We ran r²SCAN on near-interface C_Si in the SiO2/Si3N4 system (at a depth of 1.8 Å in amorphous SiO2 from interface 2, with 1 N and 3 O nearest neighbors) (remark: one site in one model; a metastable level in HSE06; includes a wider rearrangement of the stack; its depth differs with its charge; the same calculation in HSE06 missed its lab check) and found that its transition level above valence band of amorphous Si3N4 (-1/-2) is 2.01 eV.